{"formula": "Si substituting for Al at the coincidence interface of RhAl(110) with O-terminated α-quartz SiO2(0001)", "case": "one solute atom per 1.25 nm², matched at 10:6 surface cells, rotated by 0°, SiO2 strained by 0.9% and -1.1%", "xc": "r2SCAN", "remark": "not checked against measurements; an idealized interface, with no sites tried inside the SiO2; the partner has distorted; the conductor would break within itself first; the fracture surfaces are metastable; the bare oxygen-rich face may have a lower form", "substitutional-solute segregation energy to the RhAl fracture surface from bulk RhAl (negative for favorable segregation) [eV]": -2.17}